Simulation summary

| formula | system | functional | remark | result |
|---|---|---|---|---|
| gas-phase reaction Si(NMe2)3(OiPr) → Si(NMe2)2(OiPr) + NMe2 | - | CCSD(T)//PBE0-D3(BJ) | not checked against measurements | bond dissociation enthalpy at 298 K 423.4 kJ mol⁻¹ |
| gas-phase reaction TaEt → Ta + Et | - | PBE0-D3(BJ) | spin-orbit coupling is treated only roughly | bond dissociation enthalpy at 298 K 195.6 kJ mol⁻¹; entropy of reaction at 298 K and 1 bar 112 J/(mol K) |
| gas-phase reaction TiCp2(NH2)2 → TiCp2(NH2) + NH2 | - | ωB97M-V//PBE0-D3(BJ) | not checked against measurements; unsure, as CCSD(T) disagrees | bond dissociation enthalpy at 298 K 207.8 kJ mol⁻¹; G(products) − G(reactants) at 298 K and 1 bar 160 kJ mol⁻¹; G(products) − G(reactants) at 500 K and 1 bar 127 kJ mol⁻¹; G(products) − G(reactants) at 700 K and 1 bar 96 kJ mol⁻¹ |
| gas-phase reaction Rh(hfac)(cod) → Rh(hfac) + cod | cod: 1,5-cyclooctadiene, hfac: hexafluoroacetylacetonato | ωB97M(2)//PBE0-D3(BJ) | not checked against measurements; the functionals disagree widely; a ground state's spin is unsure | bond dissociation enthalpy at 298 K 416.1 kJ mol⁻¹ |
| the gas-phase reaction LaCl2(NHtBu) → LaCl2 + NHtBu | - | ωB97M(2)//PBE0-D3(BJ) | not checked against measurements | bond dissociation enthalpy at 298 K 396.7 kJ mol⁻¹ |
| gas-phase reaction Sc(iPr-amd)3 → Sc(iPr-amd)2 + iPr-amd | iPr-amd: N,N'-diisopropylacetamidinato | ωB97M(2)//PBE0-D3(BJ) | not checked against measurements | bond dissociation enthalpy at 298 K 486.1 kJ mol⁻¹ |
| gas-phase reaction InH2(SiMe3) → InH2 + SiMe3 | - | ωB97M-V//PBE0-D3(BJ) | not checked against measurements | bond dissociation enthalpy at 298 K 265.7 kJ mol⁻¹; G(products) − G(reactants) at 298 K and 1 bar 224 kJ mol⁻¹; G(products) − G(reactants) at 500 K and 1 bar 194 kJ mol⁻¹; G(products) − G(reactants) at 700 K and 1 bar 165 kJ mol⁻¹ |
| gas-phase reaction Ti(OMe)3(OtBu) → Ti(OMe)3 + OtBu | - | PBE0-D3(BJ) | not checked against measurements | bond dissociation enthalpy at 298 K 384.8 kJ mol⁻¹; entropy of reaction at 298 K and 1 bar 213 J/(mol K) |
| gas-phase reaction Zn(SH)2 → Zn(SH) + SH | - | ωB97M(2)//PBE0-D3(BJ) | not checked against measurements | bond dissociation enthalpy at 298 K 353.1 kJ mol⁻¹ |
| gas-phase reaction HfCl3(NiPr2) → HfCl3 + NiPr2 | - | r2SCAN-D4//PBE0-D3(BJ) | not checked against measurements | bond dissociation enthalpy at 298 K 385.0 kJ mol⁻¹ |
| gas-phase reaction TaMeF4 → TaMeF3 + F | - | CCSD(T)//PBE0-D3(BJ) | - | bond dissociation enthalpy at 298 K 597.3 kJ mol⁻¹ |
| the gas-phase reaction SnCl3Br → SnCl2Br + Cl | - | PBE0-D3(BJ) | - | bond dissociation enthalpy at 298 K 338.2 kJ mol⁻¹; entropy of reaction at 298 K and 1 bar 147 J/(mol K) |
| the gas-phase reaction CoCp(CO)(N2) → CoCp(CO) + N2 | - | CCSD(T)//PBE0-D3(BJ) | a ground state's spin is unsure; a large T1 diagnostic | bond dissociation enthalpy at 298 K 67.1 kJ mol⁻¹ |
| gas-phase reaction SiH2(NMe2)2 → SiH(NMe2)2 + H | - | r2SCAN-D4//PBE0-D3(BJ) | - | bond dissociation enthalpy at 298 K 364.0 kJ mol⁻¹ |
| gas-phase reaction ZrCl4(CO) → ZrCl4 + CO | - | ωB97M-V//PBE0-D3(BJ) | not checked against measurements | bond dissociation enthalpy at 298 K 21.3 kJ mol⁻¹; G(products) − G(reactants) at 298 K and 1 bar -17 kJ mol⁻¹; G(products) − G(reactants) at 500 K and 1 bar -45 kJ mol⁻¹; G(products) − G(reactants) at 700 K and 1 bar -71 kJ mol⁻¹ |
| the gas-phase reaction SiF3(O2CH) → SiF3 + O2CH | - | ωB97M-V//PBE0-D3(BJ) | not checked against measurements | bond dissociation enthalpy at 298 K 532.9 kJ mol⁻¹; G(products) − G(reactants) at 298 K and 1 bar 481 kJ mol⁻¹; G(products) − G(reactants) at 500 K and 1 bar 444 kJ mol⁻¹; G(products) − G(reactants) at 700 K and 1 bar 408 kJ mol⁻¹ |
| the gas-phase reaction InHF2 → InF2 + H | - | ωB97M-V//PBE0-D3(BJ) | not checked against measurements | bond dissociation enthalpy at 298 K 291.6 kJ mol⁻¹; G(products) − G(reactants) at 298 K and 1 bar 258 kJ mol⁻¹; G(products) − G(reactants) at 500 K and 1 bar 235 kJ mol⁻¹; G(products) − G(reactants) at 700 K and 1 bar 211 kJ mol⁻¹ |
| gas-phase reaction TaCl2(OH)3 → TaCl(OH)3 + Cl | - | r2SCAN-D4//PBE0-D3(BJ) | - | bond dissociation enthalpy at 298 K 425.1 kJ mol⁻¹ |
| the gas-phase reaction Si(NMe2)2(OH)2 → Si(NMe2)2(OH) + OH | - | CCSD(T)//PBE0-D3(BJ) | not checked against measurements | bond dissociation enthalpy at 298 K 563.1 kJ mol⁻¹ |
| gas-phase reaction TiMe3 → TiMe2 + Me | - | r2SCAN-D4//PBE0-D3(BJ) | - | bond dissociation enthalpy at 298 K 257.3 kJ mol⁻¹ |
| gas-phase reaction Zn(Me-amd)2 → Zn(Me-amd) + Me-amd | Me-amd: N,N'-dimethylacetamidinato | r2SCAN-D4//PBE0-D3(BJ) | not checked against measurements | bond dissociation enthalpy at 298 K 336.8 kJ mol⁻¹ |
| gas-phase reaction HfEt4 → HfEt3 + Et | - | r2SCAN-D4//PBE0-D3(BJ) | not checked against measurements | bond dissociation enthalpy at 298 K 289.6 kJ mol⁻¹ |
| gas-phase reaction AlH2(OEt) → AlH2 + OEt | - | ωB97M(2)//PBE0-D3(BJ) | not checked against measurements | bond dissociation enthalpy at 298 K 486.0 kJ mol⁻¹ |
| gas-phase reaction AuMe(PEt3) → AuMe + PEt3 | - | CCSD(T)//PBE0-D3(BJ) | - | bond dissociation enthalpy at 298 K 194.0 kJ mol⁻¹ |